We ran HSE06 on the neutral point defect Vac_Cu in tetragonal Nb2CuSn [No. 123] (32-atom cell, from the pure elements) (remark: doubtful: it includes the strain energy of another functional's geometry) and found that its formation energy E_f is 1.99 eV.

We ran HSE06 on the neutral point defect P_In (site 3 of 5) in monoclinic In5AlP3Sb3 [No. 8] (36-atom cell, from the pure elements) (remark: doubtful: it includes the strain energy of another functional's geometry) and found that its formation energy E_f is 2.39 eV.

When the neutral point defect Vac_F (site 1 of 3) in monoclinic AgRhF5 [No. 15] (28-atom cell, from the pure elements) is calculated with r2SCAN+rVV10 (remark: doubtful: it includes the strain energy of another functional's geometry), the formation energy E_f is 3.40 eV.

We ran HSE06 on the neutral point defect Ni_Pt in trigonal La3Pt2NiIn3 [No. 157] (27-atom cell, from the pure elements) (remark: doubtful: it includes the strain energy of another functional's geometry) and found that its formation energy E_f is 1.91 eV.

We ran HSE06 on the neutral point defect Sc_i in orthorhombic Y2Sc3InN6 [No. 25] (24-atom cell, from the pure elements) (remark: doubtful: it includes the strain energy of another functional's geometry) and found that its formation energy E_f is 4.86 eV.

When the neutral point defect Vac_Ba (site 2 of 2) in hexagonal BaSb [No. 189] (36-atom cell, Ba-rich) is calculated with r2SCAN+D3(BJ)-ATM (remark: doubtful: it includes the strain energy of another functional's geometry), the formation energy E_f is 4.52 eV.

When the neutral point defect Au_Pt in rhombohedral Mg4Pt2PdAu [No. 166] (32-atom cell, from the pure elements) is calculated with HSE06 (remark: doubtful: it includes the strain energy of another functional's geometry), the formation energy E_f is 0.78 eV.

When a neutral Nb vacancy in NbPd9Al2 [P4/mmm] (48-atom cell, from the pure elements) is calculated with HSE06 (remark: doubtful: it includes the strain energy of another functional's geometry), the formation energy E_f is 2.83 eV.

We ran PBEsol on a neutral O interstitial in YCd2BiO6 [R3] (30-atom cell, from the pure elements) and found that its formation energy E_f is 1.21 eV.

When the neutral point defect Rh_Ca in rhombohedral Ca2Rh3P [No. 166] (24-atom cell, from the pure elements) is calculated with PBEsol, the formation energy E_f is 2.16 eV.

When a neutral O interstitial in PdZn7 [Fm-3m] (32-atom cell, Pd-rich) is calculated with HSE06 (remark: doubtful: it includes the strain energy of another functional's geometry), the formation energy E_f is -0.76 eV.

We ran LDA on a neutral Hf vacancy (next to 3 S) in Hf3S3Se2Te [P3m1] (36-atom cell, from the pure elements) (remark: doubtful: it includes the strain energy of another functional's geometry) and found that its formation energy E_f is 4.74 eV.

When the neutral point defect Vac_Ti (next to 6 Ge, 3 Ni and 1 Pt) in trigonal Ti3Pt2NiGe3 [No. 156] (36-atom cell, from the pure elements) is calculated with PBEsol, the formation energy E_f is 4.57 eV.

We ran PET-MAD-S 1.6 (machine-learned potential) on the neutral point defect Vac_N (site 1 of 4) in rhombohedral Zr4NbCN4 [No. 160] (30-atom cell, from the pure elements) and found that its formation energy E_f is 3.22 eV.

When the neutral point defect Vac_Al (next to 2 As and 2 Sb) in orthorhombic In4Al4As3Sb5 [No. 42] (32-atom cell, from the pure elements) is calculated with AM05 (remark: doubtful: it includes the strain energy of another functional's geometry), the formation energy E_f is 2.56 eV.

When the neutral point defect Vac_Cu (next to 6 In and 3 Sc) in trigonal ScCuIn [No. 157] (27-atom cell, from the pure elements) is calculated with r2SCAN+SOC, the formation energy E_f is 0.35 eV.